Calculated properties

hexagonal Cs3B6H12Se4Br(11-20) in P6_3mc (2 H termination above Cs, from the bulk band edges) was studied in HSE06 hybrid DFT, where its valence band maximum below the vacuum level equals 5.88 eV.
Within HSE06 hybrid DFT, the (001) surface of LiGaBr4 in P21/c (ending in Br over Br and Li, from the bulk band edges) is found to have a valence band maximum below the vacuum level of 7.86 eV.
tetragonal MgBeSn2As4(110) in I-4 (As termination above MgSn, from the bulk band edges) was studied in r2SCAN+rVV10, where its valence band maximum below the vacuum level equals 5.00 eV.
The (001) surface of LaYSe3 in Pnma (ending in Y over Se, from the bulk band edges) was studied in HSE06 hybrid DFT, where its valence band maximum below the vacuum level equals 5.03 eV.
Within r2SCAN meta-GGA, monoclinic ordered Mg0.25Zn0.75O(11-1) in Cm (Zn2O2 termination above MgZnO2, from the bulk band edges) is found to have a valence band maximum below the vacuum level of 6.35 eV.
zircon-type HoPO4(100) (O termination above HoPO2, from the bulk band edges) was studied in r2SCAN meta-GGA (remark: 4f levels left out), where its valence band maximum below the vacuum level equals 8.04 eV.
The (010) surface of C10H12Br4N2Pb in C2/m (ending in half a plane of Br over 4 H, from the bulk band edges) was studied in r2SCAN+rVV10, where its valence band maximum below the vacuum level equals 6.34 eV.
Within HSE06 hybrid DFT, CuAu-type In0.5Ga0.5As(001) (half a layer of In termination above As, from the bulk band edges) is found to have a valence band maximum below the vacuum level of 4.64 eV.
Within HSE06 hybrid DFT, orthorhombic Ba2ReO5(100) in Pnma (BaO2 (out of BaReO2) termination above O, Re (out of BaReO2) and BaO, from the bulk band edges) is found to have a valence band maximum below the vacuum level of 3.38 eV.
monoclinic Sr3IrO6(010) in P2_1/c (O termination above O and SrO, from the bulk band edges) was studied in HSE06 hybrid DFT, where its valence band maximum below the vacuum level equals 6.22 eV.
Within HSE06 hybrid DFT, PbFCl-type ZrOS(100) (ZrOS termination above ZrOS, from the bulk band edges) is found to have a valence band maximum below the vacuum level of 6.42 eV.
The (010) surface of CaNb2O3(PO4)2 in C2/c (ending in 2 O over 2 O, from the bulk band edges) was studied in HSE06 hybrid DFT, where its valence band maximum below the vacuum level equals 9.40 eV.
Within r2SCAN+rVV10, orthorhombic ordered Mg0.5Zn0.5Se(100) in Pmc2_1 (ZnSe termination above MgSe, from the bulk band edges) is found to have a valence band maximum below the vacuum level of 6.51 eV.
Within HSE06 hybrid DFT, α-MnSO4(011) (2 O termination above 2 O and S, from the bulk band edges) is found to have a valence band maximum below the vacuum level of 8.21 eV.
The (100) surface of perovskite FeTiO3 in Pnma (ending in 2 O over O, from the bulk band edges) was studied in r2SCAN+U, where its valence band maximum below the vacuum level equals 5.39 eV.
Within HSE06 hybrid DFT, tetragonal ZrS(101) in I4_1md (half a layer of S termination above S and Zr, from the bulk band edges) is found to have a valence band maximum below the vacuum level of 4.76 eV.
hexagonal YCo(CN)6(11-20) in P6_3/mmc (2 C termination above 2 N and YCoC2N2, from the bulk band edges) was studied in r2SCAN meta-GGA, where its valence band maximum below the vacuum level equals 6.66 eV.
rhombohedral ZnNiO2(10-14) in R-3m (ZnNiO2 termination above ZnNiO2, from the bulk band edges) was studied in HSE06 hybrid DFT, where its valence band maximum below the vacuum level equals 5.65 eV.
tetragonal Sc2O2Te(103) in I4/mmm (O termination above Sc2Te, from the bulk band edges) was studied in r2SCAN meta-GGA, where its valence band maximum below the vacuum level equals 4.28 eV.
The (010) surface of La2TiVN5 in Cmc21 (ending in half a plane of N over N, from the bulk band edges) was studied in HSE06 hybrid DFT, where its valence band maximum below the vacuum level equals 5.70 eV.
hexagonal Y3CoAlS7(10-10) in P6_3 (S termination above S and Y, from the bulk band edges) was studied in r2SCAN meta-GGA, where its valence band maximum below the vacuum level equals 5.73 eV.
Within HSE06 hybrid DFT, tetragonal BaCu2S2(101) in I4/mmm (S termination above Cu, from the bulk band edges) is found to have a valence band maximum below the vacuum level of 5.16 eV.
Within r2SCAN+rVV10, monoclinic C2H6CdO6(010) in P2_1/c (HO termination above O, from the bulk band edges) is found to have a valence band maximum below the vacuum level of 7.28 eV.
triclinic Ba2BiO4(001) in P1 (O termination above O, 2 Ba and O, from the bulk band edges) was studied in HSE06 hybrid DFT, where its valence band maximum below the vacuum level equals 2.76 eV.